First-principles data

Q: What does SCAN+rVV10 give for Re on the Mn site in monoclinic Rb₂NaMnO₄ in P2₁/m (1 in 4)?
A: The cell spin magnetic moment is 6 μ_B and the highest spin magnetic moment among all atomic sites is 1.635 μ_B.